Computed values

crystal, symmetry, case, method, remark, result
W(110) (clean surface), -, "C atom (bonded to H and 2 O, and to W of the surface) of intact adsorbed HCOOH, adsorbate coverage of 0.88 per nm²", RPBE ΔSCF on r2SCAN+rVV10 geometries, not checked against measurements, "C 1s core-level shift relative to C bonded to H and 2 O in gas-phase HCOOH, with the work function of the adsorbate-free surface added -4.41 eV"
"substrate-free ZrO2 film with a thickness of 5 cation layers, cut parallel to the (111) plane of the polar Pca21 crystal", -, "P along [001], double-sided H2O adsorption (2 per face) with 1 H⁺ removed at P+ and re-adsorbed at P−, all per 46 Å² cell", r2SCAN+rVV10, not checked against measurements, ECN of cation layer 1 from the P+ surface 6.5; ECN of cation layer 2 from the P+ surface 6.7; ECN of cation layer 3 from the P+ surface 6.8; ECN of cation layer 4 from the P+ surface 6.7; ECN of cation layer 5 from the P+ surface 6.5
"θ-TaN(0001), with a full layer of NH in the places of the next N", -, "HfCl4 adsorbed, 0.89 nm² cell", rev-vdW-DF2//r2SCAN+rVV10, not checked against measurements; its electronic state is in doubt, "adsorption energy of the intact molecule, negative when bound -1.15 eV"
CHC overlayer on tetragonal MoSi2(112) with Si termination, -, lateral cell area: 1.24 nm², r2SCAN+rVV10//rev-vdW-DF2, "not checked against measurements; the surface itself rearranges; at best metastable in rev-vdW-DF2; a forced packing, past saturation", "adsorbate formation energy averaged over the layer, 12.9 nm⁻², with chemical potentials set by CH4(g) and H2(g) 4.18 eV"
bare Ru(0001) slab, -, "reaction Hf(NMe2)4 → Hf(NMe2)3* + NMe2* (Hf(NMe2)4 = tetrakis(dimethylamido)hafnium) at a full inhibitor layer of trimethylamine (bound by NMe3 → C3H8N* + ½ H2; 3.2 per nm²), less one molecule per cell,, 1.57 nm² periodic slab, gas held at 10 Pa", transition-state theory on optB88-vdW//r2SCAN+rVV10, "not checked against measurements; from a constrained structure, not a true saddle; the inhibitors move aside, over an unknown barrier; with estimated vibrations", "common logarithm of the forward reaction rate coefficient (per second, from the adsorbed state) at 250 °C 1.8"
tetragonal perovskite barium metatitanate, -, Zr_Ba center, DD-RSH-CAM, the perfect host is probably unstable at 0 K, "nearest-neighbour distance dNN of Zr (neighbour: O), charge +2 2.01 Å; magnitude of the Zr displacement from its lattice site for defect charge +2 0.86 Å; nearest-neighbour distance dNN of Zr (neighbour: O), charge +1 2.00 Å; magnitude of the Zr displacement from its lattice site for defect charge +1 0.85 Å"
alpha-quartz SiO2, P3221, "C on O's site next to interstitial F, charge -1, C1 symmetry, local vibrational mode: the only one, shared by the defect's F and C, in a phonon gap", DFT-r2SCAN, "its lab check passed, but had no case like this", change in harmonic wavenumber when the defect's carbon-12 atom is replaced by carbon-13 -21.9 cm⁻¹
Ti(N(CH3)2)3Cp adsorbed on Al-terminated γ-TiAl(110), -, -, detailed balance with unit sticking on optB88-vdW//rev-vdW-DF2, the same calculation in rev-vdW-DF2 missed its lab check on binding energies, log₁₀ of the desorption rate coefficient in s⁻¹ at 200 °C 8.6; log₁₀ of the desorption rate coefficient in s⁻¹ at 300 °C 10.6; log₁₀ of the desorption rate coefficient in s⁻¹ at 400 °C 12.0